Calculated properties

crystal; system; method; remark; result
amorphous SiO2 with 4.1 OH per nm²; "band of the C-H stretch of CH2 bonded to C and N (the higher in wavenumber of 2 such; one mode per cell) at the reacting site after the step O-H* + O-Hf(NEtMe)3* → (O)2Hf(NEtMe)2* + HNEtMe (earlier: Hf(NEtMe)4 binds at O-H and loses NEtMe as HNEtMe), 1.5 nm² cell"; PBEsol; "not checked against measurements; one small patch, and a learned potential made the glass; the product may have lower forms; rough, from few k-points"; sum of the two in-plane components of the infrared intensity per cell 18 km/mol
clean Si(001)-2×1; band of the wag of SiH2 bonded to two Ge (one mode per cell) at the reacting site after the step SiH2(g) → SiH2* (at neighbouring atoms of two dimers in one row (bare Ge and bare Ge)), 2.4 nm² cell; PBEsol; "not checked against measurements; the product may have lower forms"; surface-normal component of the infrared intensity per cell 0.1 km/mol